Calculated properties

[r²SCAN] CsPaO3 (Pm-3m): Wulff-averaged surface energy = 0.81 J m-2, flatness of the crystal's equilibrium form = 1, elongation of the Wulff polyhedron = 1, sphericity of the Wulff shape = 0.94, 5 nm particle formation energy = -3.186 eV atom⁻¹
[r²SCAN] HfTi2PbC2 (P6_3/mmc): Wulff-averaged surface energy = 1.74 J m-2, Wulff area fraction of the main facet family = 45 %, flatness of the crystal's equilibrium form = 1.13, elongation of the Wulff polyhedron = 1, sphericity of the Wulff shape = 0.91, 5 nm particle formation energy = -0.632 eV atom⁻¹
[r²SCAN] hafnium carbodiimide (R-3): Wulff-averaged surface energy = 0.47 J m-2, Wulff area fraction of the main facet family = 66 %, flatness of the crystal's equilibrium form = 1, elongation of the Wulff polyhedron = 2.97, sphericity of the Wulff shape = 0.77, 5 nm particle formation energy = -0.487 eV atom⁻¹
[r²SCAN] Cs2Mg4SiF14 (C2/m): Wulff-averaged surface energy = 0.25 J m-2, Wulff area fraction of the main facet family = 58 %, flatness of the crystal's equilibrium form = 2.02, elongation of the Wulff polyhedron = 2.03, sphericity of the Wulff shape = 0.71, 5 nm particle formation energy = -3.593 eV atom⁻¹
[r2SCAN+U+rVV10] ordered K2W1.5Mo1.5O10 (P2_1): Wulff-averaged surface energy = 0.39 J m-2, Wulff area fraction of the main facet family = 32 %, flatness of the crystal's equilibrium form = 1.27, 5 nm particle formation energy = -2.103 eV atom⁻¹
[r²SCAN] Mg2V4B9 (P-3m1), face: (1 0 12): Wulff-averaged surface energy = 1.13 J m-2, Wulff area fraction of the main facet family = 64 %, flatness of the crystal's equilibrium form = 3.94, elongation of the Wulff polyhedron = 1
[r2SCAN+rVV10] lanthanum metal (P6/mmm): Wulff-averaged surface energy = 0.93 J m-2, Wulff area fraction of the main facet family = 38 %, flatness of the crystal's equilibrium form = 1.03, elongation of the Wulff polyhedron = 1, sphericity of the Wulff shape = 0.97, 5 nm particle formation energy = 0.274 eV atom⁻¹
[r²SCAN] lead metatantalate (P-31m): Wulff-averaged surface energy = 0.53 J m-2, Wulff area fraction of the main facet family = 38 %, flatness of the crystal's equilibrium form = 2.55, elongation of the Wulff polyhedron = 1, sphericity of the Wulff shape = 0.82, 5 nm particle formation energy = -2.666 eV atom⁻¹
[r2SCAN+rVV10] Cs2MgH4 (I4/mmm): Wulff-averaged surface energy = 0.27 J m-2, Wulff area fraction of the main facet family = 51 %, flatness of the crystal's equilibrium form = 2.06, elongation of the Wulff polyhedron = 1, sphericity of the Wulff shape = 0.82, 5 nm particle formation energy = -0.316 eV atom⁻¹
[r²SCAN] Cs2RbAl3Si3 (P6_3/mcm), face: (0 0 1): Wulff-averaged surface energy = 0.49 J m-2, Wulff area fraction of the main facet family = 32 %, flatness of the crystal's equilibrium form = 1.32, elongation of the Wulff polyhedron = 1, sphericity of the Wulff shape = 0.93, 5 nm particle formation energy = 0.060 eV atom⁻¹
[r²SCAN] Ti2CO (Fd-3m): Wulff-averaged surface energy = 1.71 J m-2, flatness of the crystal's equilibrium form = 1, elongation of the Wulff polyhedron = 1, 5 nm particle formation energy = -1.804 eV atom⁻¹
[r2SCAN+rVV10] HfGeTe (P4/nmm): Wulff-averaged surface energy = 0.61 J m-2, Wulff area fraction of the main facet family = 64 %, flatness of the crystal's equilibrium form = 3.86, elongation of the Wulff polyhedron = 1, sphericity of the Wulff shape = 0.69, 5 nm particle formation energy = -0.630 eV atom⁻¹
[r2SCAN+rVV10] Cs2RbTh6Ga14 (P6/mmm): Wulff-averaged surface energy = 0.35 J m-2, Wulff area fraction of the main facet family = 78 %, flatness of the crystal's equilibrium form = 6.81, elongation of the Wulff polyhedron = 1, sphericity of the Wulff shape = 0.54, 5 nm particle formation energy = -0.456 eV atom⁻¹
[r²SCAN] eringaite (calcium scandium silicate): Wulff-averaged surface energy = 1.86 J m-2, flatness of the crystal's equilibrium form = 1, elongation of the Wulff polyhedron = 1, 5 nm particle formation energy = -3.296 eV atom⁻¹
[r2SCAN+rVV10] Rb2BeGeTe2Se2 (C2/c): Wulff-averaged surface energy = 0.24 J m-2, Wulff area fraction of the main facet family = 40 %, flatness of the crystal's equilibrium form = 1, elongation of the Wulff polyhedron = 2.46, sphericity of the Wulff shape = 0.84, 5 nm particle formation energy = -0.753 eV atom⁻¹
[r²SCAN] KSc18B30Sb6 (P-31m): Wulff-averaged surface energy = 0.69 J m-2, Wulff area fraction of the main facet family = 75 %, flatness of the crystal's equilibrium form = 5.75, elongation of the Wulff polyhedron = 1, sphericity of the Wulff shape = 0.58, 5 nm particle formation energy = -0.695 eV atom⁻¹
[r²SCAN] zirconium (Cmcm): Wulff-averaged surface energy = 1.70 J m-2, Wulff area fraction of the main facet family = 18 %, flatness of the crystal's equilibrium form = 1, elongation of the Wulff polyhedron = 1.02, sphericity of the Wulff shape = 0.96, 5 nm particle formation energy = 0.357 eV atom⁻¹; vs observed: Zr (α (hcp), P63/mmc): mean surface energy = 1.9 J/m²
[r²SCAN] rutile titanium(IV) oxide: Wulff-averaged surface energy = 0.98 J m-2, Wulff area fraction of the main facet family = 46 %, flatness of the crystal's equilibrium form = 1, elongation of the Wulff polyhedron = 1.61, sphericity of the Wulff shape = 0.91, 5 nm particle formation energy = -3.229 eV atom⁻¹; vs observed: mean surface energy = 2.2 J/m² (rutile, anhydrous surface)
[r2SCAN+rVV10] Hf6Ga3Ge6SiTe2 (I-4m2): Wulff-averaged surface energy = 0.70 J m-2, Wulff area fraction of the main facet family = 70 %, flatness of the crystal's equilibrium form = 4.71, elongation of the Wulff polyhedron = 1, sphericity of the Wulff shape = 0.64, 5 nm particle formation energy = -0.448 eV atom⁻¹
[r²SCAN] CsCo24Ge26 (P6/mmm): Wulff-averaged surface energy = 0.64 J m-2, Wulff area fraction of the main facet family = 71 %, flatness of the crystal's equilibrium form = 4.54, elongation of the Wulff polyhedron = 1, sphericity of the Wulff shape = 0.63, 5 nm particle formation energy = 0.057 eV atom⁻¹
[r2SCAN+rVV10] caesium trivanadate (P2_1/m): Wulff-averaged surface energy = 0.42 J m-2, Wulff area fraction of the main facet family = 32 %, flatness of the crystal's equilibrium form = 1.66, elongation of the Wulff polyhedron = 1.01, sphericity of the Wulff shape = 0.89, 5 nm particle formation energy = -2.527 eV atom⁻¹
[r2SCAN+rVV10] Mg2BN2F (P-6m2), face: (0 0 1): Wulff-averaged surface energy = 1.04 J m-2, Wulff area fraction of the main facet family = 60 %, flatness of the crystal's equilibrium form = 1.12, elongation of the Wulff polyhedron = 1, sphericity of the Wulff shape = 0.85, 5 nm particle formation energy = -1.661 eV atom⁻¹
[r²SCAN] CsCr6Te8 (P-3): Wulff-averaged surface energy = 0.34 J m-2, Wulff area fraction of the main facet family = 31 %, flatness of the crystal's equilibrium form = 1, elongation of the Wulff polyhedron = 1.09, sphericity of the Wulff shape = 0.94, 5 nm particle formation energy = -0.453 eV atom⁻¹
[r²SCAN] BaB6O10 (P2_13) (remark: with most of the surface rearranged): Wulff-averaged surface energy = 0.61 J m-2, Wulff area fraction of the main facet family = 88 %, flatness of the crystal's equilibrium form = 1, elongation of the Wulff polyhedron = 1, sphericity of the Wulff shape = 0.93, 5 nm particle formation energy = -2.624 eV atom⁻¹